Calculated properties

the gas-phase dissociation InF3(NHMe2)⁻ → InF2(NHMe2) + F⁻ was studied in ωB97M-V//ωB97X-D3(BJ) (remark: not checked against measurements), where its fragmentation energy at 0 K equals 2.72 eV.

Within r²SCAN+rVV10, the reaction [C6H5N]H* + Ru(dmpd)2 → [C6H5N]Ru(dmpd)* + Hdmpd (Ru(dmpd)2 = bis(2,4-dimethylpentadienyl)ruthenium) at a full inhibitor layer of aniline (bound by aniline → C6H6N* + ½ H2; 1.9 per nm²) on pristine Ru(0001) (1.57 nm² cell) (remark: a spectator ligand has slipped on or left its metal) is found to have a reacting H-C distance at the transition state of 1.35 Å, a reacting Ru-N distance at the transition state of 2.17 Å, a reacting N-H distance at the transition state of 1.44 Å, a reacting ruthenium–carbon distance at the transition state, shortest of 5 of 2.07 Å and a d(Ru–C)_TS, longest of 5 reacting pairs of 2.94 Å.

Cl_i defect in amorphous In-Ga-Zn oxide, cation ratio In:Ga:Zn = 2:3:1 (at a site where it rests at charge -1 as a chloride ion, with Cl bonded to Zn at 2.30 Å, Zn at 2.41 Å, Ga at 2.58 Å, Fermi level at the conduction band minimum, against ½Cl2) was studied in HSE06 (relaxed in HSE06) (remark: a learned potential made the glass; not checked against measurements; one site in one model), where its formation energy in charge state -1 equals 0.24 eV.

Within HSE06 hybrid DFT, a nitrogen-on-oxygen substitution (N$_{O}$) in alpha-alumina (charge 0, spin 1/2, about C2 symmetry, nucleus: Al with 5 O at 1.84 to 2.02 Å and 1 N at 2.02 Å, 2.02 Å from the atom with the most spin, mean of 2 alike) is found to have a Voronoi atomic spin population ρ of 0.012 electrons, an integrated s spin density inside the atomic PAW sphere of 0.001 electrons, a N$_p$↑ − N$_p$↓ in the atom's PAW sphere of 0.004 electrons and a d contribution to the site's PAW-sphere spin magnetisation of 0.003 electrons.

CH$_3$C overlayer on Rh(211) (1.07 nm² cell) was studied in rev-vdW-DF2, where its surface work function at 9.4 adsorbates/nm² equals 3.23 eV, its q$_{Bader}$ per adsorbate (average, 9.4 nm⁻²) equals -0.27 e, its surface work function at 11.2 adsorbates/nm² equals 3.05 eV and its q$_{Bader}$ per adsorbate (average, 11.2 nm⁻²) equals -0.26 e.

Within r2SCAN meta-GGA, the Σ7 (321)[-111] symmetric tilt grain boundary in fcc Au (pulled along its normal at 0 K with the lateral lattice held, 44-site bicrystal 5.1 Å across at its narrowest with boundaries 12 Å apart, 450 eV cutoff, strain counted from the clean bicrystal's length, tension positive) is found to have a σ$_n$ at ε = 0% of -0.2 GPa, a σ$_n$ at ε = 3% of 4.1 GPa, a σ$_n$ at ε = 6% of 7.2 GPa, a σ$_n$ at ε = 9% of 9.2 GPa, a σ$_n$ at ε = 12% of 9.9 GPa and a σ$_n$ at ε = 15% of 10.3 GPa.

a two-atom system of uncharged C and Sn in free space (lowest electronic state found, relative to the separate atoms) was studied in scalar-relativistic CCSD(T) (remark: not checked against measurements), where its interaction potential at an internuclear distance of 1 Å equals 49.15 eV, its interaction potential at an internuclear distance of 1.1 Å equals 30.68 eV, its interaction potential at an internuclear distance of 1.2 Å equals 18.54 eV, its interaction potential at an internuclear distance of 1.3 Å equals 10.44 eV, its interaction potential at an internuclear distance of 1.4 Å equals 5.099 eV and its interaction potential at an internuclear distance of 1.5 Å equals 1.675 eV.

the post-abstraction complex for TiI4 + H → TiI3 + HI (gas phase) (doublet) was studied in ωB97M-V//ωB97X-D3(BJ) (remark: not checked against measurements), where its enthalpy change from the free reactants at 298 K equals -138.1 kJ mol⁻¹.

Within transition-state theory with Eckart tunneling on PBE0-D3(BJ)//ωB97X-D3(BJ), the gas-phase reaction MoOCl4 + HOSiH2OSiH2OH → MoO(OSiH2OSiH2OH)Cl3 + HCl (path: proton relay through the neighboring OH; second reactant: a molecular model of a pair of neighbouring silanols; surface modeled: silica) (remark: not checked against measurements; the direct proton transfer may be lower) is found to have a base-10 logarithm of the limiting high-pressure rate constant k$_∞$ in cm³ molecule⁻¹ s⁻¹ at 100 °C of -17.1, a base-10 logarithm of the limiting high-pressure rate constant k$_∞$ in cm³ molecule⁻¹ s⁻¹ at 200 °C of -17.1, a base-10 logarithm of the limiting high-pressure rate constant k$_∞$ in cm³ molecule⁻¹ s⁻¹ at 300 °C of -17.0 and a base-10 logarithm of the limiting high-pressure rate constant k$_∞$ in cm³ molecule⁻¹ s⁻¹ at 400 °C of -17.0.

polar orthorhombic (Pca21) HfO$_2$ with Sm on 12.5% of the cation sites and compensating vacancies on 3.12% of the O sites (stress-free, one quasi-random Hf28Sm4O62 cell) was studied in r²SCAN+rVV10, where its theoretical density equals 9.996 g cm⁻³ and its effective polar-mode frequency equals 287 1/cm.

An O atom (bonded to 1 In, 1 Ga and 2 Zn; 3.11 Å from the defect) at an O vacancy holding one H (charge +1; as H on metal; the missing O was bonded to 1 In, 1 Ga and 2 Zn; nearest metals Ga at 1.9 Å, Zn at 2.1 Å, Zn at 2.5 Å, In at 2.6 Å and Ga at 3.5 Å) in amorphous InGaZnO$_4$ quenched at 3 K/ps was studied in r2SCAN meta-GGA (remark: such values missed their lab check; a learned potential made the glass), where its ¹⁷O C_Q equals 2.33 MHz and its asymmetry parameter η of the electric field gradient tensor equals 0.65.

a two-atom system of uncharged Be and Sc in free space (lowest electronic state found, relative to the separate atoms) was studied in scalar-relativistic CCSD(T) (remark: not checked against measurements), where its interaction potential at an internuclear distance of 0.7 Å equals 96.95 eV, its interaction potential at an internuclear distance of 0.8 Å equals 61.06 eV, its interaction potential at an internuclear distance of 0.9 Å equals 38.32 eV, its interaction potential at an internuclear distance of 1 Å equals 24.42 eV, its interaction potential at an internuclear distance of 1.1 Å equals 16.10 eV and its interaction potential at an internuclear distance of 1.2 Å equals 11.18 eV.

The silicon vacancy (V$_{Si}$) in 3C-silicon carbide (3C polytype, charge -1, spin 3/2, about Td symmetry, nucleus: Si with 4 C at 1.88 to 1.89 Å, 3.58 Å from the atom with the most spin, mean of 6 alike) was studied in DD-PBE0 on HSE06 geometries, where its Voronoi atomic spin population ρ equals 0.001 electrons.

Within HSE06 ΔSCF on r²SCAN+rVV10 geometries, a C atom (in C6H20GeHfN3O3; bonded to 3 H and N; one of 6 alike) of the adsorbed product of the step Ge-O-H* + Hf(NMe2)4 → Ge-O-Hf(NMe2)3* + HNMe2 (earlier: GeCl4 binds at O-H and loses Cl as HCl, then H2O replaces the grafted group's Cl with OH, releasing HCl (three times)) on α-cristobalite SiO$_2$(101) slab with single (Q3) silanols at a coverage of 4.9 nm⁻² (coverage 0.61 per nm²) (remark: not checked against measurements; the product may have lower forms) is found to have a C 1s core-electron binding energy shift (ΔCEBE) relative to C coordinated by 3 H and one N in the free TDMAH molecule of -0.37 eV.

the reaction MoCl4* + Si* → MoCl3* + SiCl* on Mo(111) was studied in r²SCAN+rVV10//rev-vdW-DF2 (remark: this method puts whole depositions too far uphill), where its reaction energy relative to isolated adsorbed species, without coadsorbate interactions equals -0.79 eV.

The reaction O-H* + HfCl4 → O-HfCl3* + HCl at a full inhibitor layer of butanethiol (bound by BuSH + OH* → C4H9S* + H2O; 5.7 per nm²), less one molecule per cell, on wz-CoO(0001) with 5.7 bridging OH nm⁻², as a model of the native oxide on cobalt (1.40 nm² cell, gas at 10 Pa) was studied in transition-state theory on r²SCAN+rVV10 (remark: not checked against measurements; from a constrained structure, not a true saddle; the top may be a constrained point on the way into the layer; with estimated vibrations), where its log10 of the net rate per site in s⁻¹ at 150 °C, ignoring competing reactions equals -3.5, its log10 of the net rate per site in s⁻¹ at 250 °C, ignoring competing reactions equals -3.0 and its log10 of the net rate per site in s⁻¹ at 350 °C, ignoring competing reactions equals -2.5.

Within HSE06 hybrid DFT, ZrNiGa [P-62m] (r2SCAN structure) is found to have an a-axis ρ₀λ figure of merit in the constant-mean-free-path approximation of 244 ×10⁻¹⁶ Ω m², a ρλ along the c axis at constant λ of 9.03 ×10⁻¹⁶ Ω m² and a ρ·λ (constant-MFP model, with ρ taken as 3/Tr σ) of 25.2 ×10⁻¹⁶ Ω m².

Within ωB97M-V//ωB97X-D3(BJ), gaseous Mg(thd) (name: (2,2,6,6-tetramethyl-3,5-heptanedionato)magnesium) is found to have a Mg 3s character of the added electron's orbital in the geometry-optimised anion of 78 %, an excess-electron orbital weight outside the occupied free-atom shells (relaxed anion) of 16 % and an rms radius of the anion orbital holding the extra electron after geometry relaxation of 2.4 Å.

Within r²SCAN-D4//ωB97X-D3(BJ), the gas-phase EI fragmentation InH(OH$_2$) + e⁻ → [In(OH$_2$)]⁺ + H + 2e⁻ (remark: not checked against measurements) is found to have a 0 K thermochemical limit for the reaction of 7.71 eV.

Within rev-vdW-DF2, Al(CH$_3$)$_2$Cl$_2$* dissociation to Al(CH$_3$)$_2$Cl* + Cl* on the Al$_3$Sc(111) surface exposing both Al and Sc is found to have a length of the breaking Al-Cl bond in the transition state of 2.62 Å, an imaginary frequency of the transition state (magnitude, rigid slab) of 62 1/cm, a net Bader charge on the adsorbate in the activated complex of -0.85 e and a ZPE correction to E$_a$,fwd of -0.01 eV.

Within r²SCAN with HSE06 band edges, interstitial W in monoclinic ZrO2 [P21/c] (remark: a lower state may be missing; a further charge may be stable) is found to have a highest stable charge state of 6 e and a minimum stable charge state of 0.00 e.

interstitial O near the interface of amorphous HfO2 on amorphous In3GaZn2O8 (0.4 Å into the amorphous In3GaZn2O8 from interface 1, bonded to 1 Hf + 1 O + 2 Zn at charge 0, bonded to 2 In + 2 Zn at charge -2) was studied in r2SCAN meta-GGA (remark: one site in one model; a metastable level in HSE06; the glass itself may hold the carrier; not converged with the cell's size; the same calculation in HSE06 missed its lab check), where its 0/-1 CTL referenced to the VBM of amorphous In$_3$GaZn$_2$O$_8$ equals 0.82 eV and its -1/-2 CTL referenced to the VBM of amorphous In$_3$GaZn$_2$O$_8$ equals 0.29 eV.

Within HSE06 on r²SCAN geometries, an O atom (bonded to 1 In, 1 Ga and 1 Zn; 2.92 Å from the defect) at an O vacancy holding one H (charge -1; as H on metal; the missing O was bonded to 1 Ga and 3 Zn; nearest metals Zn at 1.7 Å, Zn at 1.8 Å, Zn at 2.3 Å, Ga at 2.8 Å and In at 3.5 Å) in amorphous InGaZnO_x (In/Ga/Zn molar ratio 1/2/1) (remark: such values missed their lab check; a learned potential made the glass; metals trap two of the electrons, and in HSE06 such forms are almost never as stable as charge +1) is found to have a ¹⁷O C_Q of 5.64 MHz.

Within HSE06 on r²SCAN geometries, an O atom (neighbours Zn at 1.95 Å (which has 4 O), Ga at 1.97 Å (4 O), Zn at 2.00 Å (4 O), Ga at 2.01 Å (4 O); 2.06 Å from the defect) at an O vacancy (charge +2; the missing O was bonded to 1 Ga and 2 Zn; nearest metals Ga at 1.8 Å, Zn at 2.1 Å, Zn at 2.2 Å, Ga at 3.2 Å and Zn at 3.5 Å) in amorphous oxide of Ga and Zn in the atomic ratio 1:1 (remark: such values missed their lab check; a learned potential made the glass) is found to have a ¹⁷O C_Q of 1.81 MHz and an asymmetry parameter η of the electric field gradient tensor of 0.43.